[r2SCAN+rVV10] O dangling bond (backed by one Al and one H) near the interface of amorphous Al2O3 on monolayer WSe2, 0.9 Å into the amorphous Al2O3 from interface 2, total charge 0, reaction: O-H + H′2 → O-H′ + HH′ (remark: one path at one site in one model; an end point may not be fully relaxed; not checked against measurements): Ea (forward) = 1.57 eV, activation energy for the reverse reaction, Ea,r = 1.57 eV, ΔE = E_final − E_initial = 0.00 eV
[r2SCAN-D4/SMD//B3LYP-D4] aqueous-phase attack of the H2F3⁻ ion that cleaves the Si–N bond of Si(NHSiH3)(NH2)2-NH2 (a cluster representing silicon nitride), 3 additional explicit H₂O, etchant at 1 mol L⁻¹, associative reaction path (remark: this method missed its lab check; the change with temperature is unreliable; ωB97M-V's Si-N barriers are far below those from measured etch rates): log10 of the Eyring rate constant per bond (s⁻¹) at 80 °C and 1 M etchant = 8.9
[DFT (r2SCAN)] amorphous phase of In-Ga-Zn-O with 10:1:1 cation stoichiometry, H atom (of a hydroxyl; nearest O at 0.988 and 1.79 Å; its O has Zn at 1.99 Å (which has 5 O), In at 2.25 Å (6 O), In at 2.33 Å (5 O)) at interstitial H (charge +1; as a hydroxyl; nearest metals Zn at 2.5 Å, In at 2.8 Å, In at 2.9 Å, In at 2.9 Å and In at 3.0 Å) (remark: such values missed their lab check, which had only other elements; a learned potential made the glass): quadrupolar coupling C_Q(²H) = 0.224 MHz, electric-field-gradient (EFG) asymmetry η = 0.04
[B2GP-PLYP-D3(BJ)//ωB97X-D3(BJ)] gaseous Fe(acac)3, name: tris(acetylacetonato)iron (remark: this method's mean absolute error is over its lab check's limit): adiabatic electron affinity Eea = 1.93 eV